Simulation summary

Task: estimate the DFT-HSE06 result for the Cd_Al defect in Sr₃AlO₄F (space group I4/mcm) (sublattice concentration 1/4).
Answer: computed maximum gap around the Fermi energy 4.027 eV, computed energy gap between occupied and unoccupied states 1.049 eV, net μ_spin per cell 1 μB and highest spin magnetic moment among all atomic sites 0.236 μB

Q: What does DFT-PBEsol give for Pb substituting for Zn in ZnMoO4 (space group P2/c) (1 in 8)?
A: The computed maximum gap around the Fermi energy is 1.407 eV and the computed energy gap between occupied and unoccupied states is 1.407 eV.
Measurements on undoped ZnMoO4 (wolframite, P2/c) find a band gap of 3.22 eV.

Q: What does MS1 give for the Sr_Y defect in KYIn₂Cl₆ (space group R3) (sublattice concentration 1/4)?
A: The computed maximum gap around the Fermi energy is 2.661 eV and the computed energy gap between occupied and unoccupied states is 0.552 eV.

Q: What does GFN1-xTB (tight binding) give for Y substituting for Zr in a sheet of ZrPtSSe3 (1 in 6)?
A: The computed maximum gap around the Fermi energy is 0.308 eV and the computed energy gap between occupied and unoccupied states is 0.000 eV.

Q: What does B3PW91 give for the Se_O defect (site 2 of 4) in β-Cu₃V₂O₈ (sublattice concentration 1/16) (remark: not the ground state; doubtful)?
A: The computed maximum gap around the Fermi energy is 1.986 eV.
In the lab, undoped Cu3V2O8 (phase not stated) shows a band gap of 2.28 eV (hydrothermal sample, PVP-assisted).

Task: estimate the OFR2 result for S substituting for Br (next to 3 Mo) in WMoAs2Br2 (space group P3m1) (1 in 8).
Answer: computed maximum gap around the Fermi energy 0.434 eV and computed energy gap between occupied and unoccupied states 0.000 eV

Task: estimate the DFT-HSE06 result for the Ag_Cu× defect in Sr₂AgCuAs₂ (space group P6̄m2) (supercell size: 24 atoms).
Answer: computed maximum gap around the Fermi energy 0.609 eV and computed energy gap between occupied and unoccupied states 0.609 eV

Task: estimate the PBEsol0 result for the V_O× defect (site 1 of 6) in Mg₂CuTeO₆ (space group P1) (supercell size: 30 atoms) (remark: doubtful).
Answer: computed maximum gap around the Fermi energy 2.991 eV